First-principles data

We ran r²SCAN+rVV10 on a surface Si atom (bonded to 3 N, and to N of the adsorbate; 1.3 Å below the adsorbate-free surface's top heavy atom) beside intact adsorbed Zr(NMe2)4 on amorphous Si3N4 with 4.3 NH2 and 4.3 NH per nm² (coverage 0.86 per nm²) (remark: one small patch, and a learned potential made the glass; the surface is metastable, as it has a lower form; partly dissociated, with a bond stretched by over 18%; a bond of the surface opens) and found that its length of the shortest silicon–nitrogen bond is 1.71 Å, its length of the longest silicon–nitrogen bond is 1.75 Å and its distance from surface Si to the bonded N atom of the adsorbate is 1.82 Å.